DFT results

We ran PBEsol on Cs₂KIrH₆ (Fm3̄m) and found that its bulk modulus K is 25 GPa.

We ran PBEsol on Ba₄Bi₇Sb (P2/m) and found that its bulk modulus K is 42 GPa.

We ran r2SCAN+D3(BJ) on Na2TeI6 (R-3) and found that its bulk modulus K is 12 GPa.

When Pb2CdSe2Te (Immm) is calculated with PBEsol, the bulk modulus K is 54 GPa.